* C in Fd-3m, Be on C's site, charge -1, spin 1/2, about C3v symmetry, nucleus: C with 4 C at 1.53 to 1.55 Å, 4.02 Å from the atom with the most spin, mean of 3 alike: r²SCAN on HSE06 geometries (remark: in a test radical the isotropic part was over 25% off the all-electron value) isotropic ¹³C hyperfine coupling a 7.56 MHz, axial ¹³C hyperfine coupling b (A∥ = a + 2b) 2.94 MHz
* β-silicon carbide, Zn substitutional on Si (ZnSi), 3C polytype, charge -1, spin 1/2, about C3v symmetry, nucleus: C with 4 Si at 1.87 to 1.90 Å, 6.35 Å from the atom with the most spin, mean of 3 alike: DD-PBE0 on HSE06 geometries isotropic ¹³C hyperfine coupling a 3.67 MHz, axial ¹³C hyperfine coupling b (A∥ = a + 2b) 1.36 MHz, net spin on the atom (in its Voronoi cell) 0.012 electrons